Compound & Symmetry & Case & Functional & Remark & Electron effective mass [electron masses] \\
\hline
TaNbO$_5$ & Pm & +2% biaxial strain in the (001) plane & DFT (PBEsol) & doubtful & 0.43 \\